DFT results

PET-OMAD-S (machine-learned potential) gives Ga replacing Zn (Ga_Zn) (4-fold site) in InZn₃La (#12) (1 in 18) an energy of substitution of -0.46 eV.
PBEsol+DMFT gives ordered W₀.₇₅Mo₀.₂₅N (#31) a maximum long-time d-shell magnetic moment in the paramagnetic phase of 0.125 μB, a max. d-shell μ_inst of 1.704 μB and a quasi-particle mass in units of the bare band mass of 1.043.